First-principles data

crystal & space group & system & method & remark & result \\
\hline
YFeS$_{3}$ & Pm-3m & - & PBEsol & - & formation energy -0.85 eV/atom \\
BeGa$_{2}$O$_{4}$ & P2$_{1}$/m & - & PBE+D3(BJ) & - & calculated smallest direct gap 2.779 eV \\
Sn3Si5 & P-43m & -1.2% uniaxial strain along [111] & GFN1-xTB (tight binding) & without LO-TO splitting & highest zone-center phonon 446 cm-1 \\
MgHgS2 & R3m & - & r2SCAN & - & electron effective mass 0.14 m_e \\
YBiCr$_{2}$O$_{6}$ & R3 & (0001)-plane biaxial strain: +2.4% & WC & - & largest spin moment on one atom 2.844 μB \\
GaAlN2 & P3m1 & - & PBEsol & without LO-TO splitting & highest zone-center phonon 698 cm-1 \\
Cu$_{3}$GaN & Pm-3m & pressurized to 2.5 GPa & r2SCAN & - & volume 12.0 Å³/atom \\
CdZnSe2 & P63mc & +1.5% biaxial strain in the (0001) plane & PBEsol & - & lowest optical phonon at the zone centre (negative if imaginary) 29.89 cm⁻¹ \\
CoPS$_{4}$ & - & 2D form & PBE+U & - & electron affinity 4.68 eV \\
RbAgF3 & Pm-3m & started as Cmmm & PBE & - & bulk modulus 56 GPa \\
AlBNAs & P3m1 & - & rev-vdW-DF2 & - & volume 14.8 Å³/atom \\
Bi$_{5}$SbSeTe$_{8}$ & - & 2D form, biaxial in-plane strain ε = -2% & PBEsol & - & electron effective mass 0.10 m_e \\
WMoS$_{2}$Se$_{2}$ & Pm & - & r2SCAN & doubtful & electron effective mass 0.63 m_e \\
HfZr$_{2}$TiSe$_{8}$ & I-42m & - & PBEsol+U & - & lowest optical phonon at the zone centre (negative if imaginary) -31.01 cm⁻¹ \\
YScSi$_{2}$O$_{7}$ & C2 & (001)-plane biaxial strain: -2% & CHGNet 0.3.0 (machine-learned potential) & - & volume 12.3 Å³/atom \\
Ga5AlP5As & Cm & +0.5% biaxial strain in the (001) plane & GFN1-xTB (tight binding) & - & volume 23.8 Å³/atom \\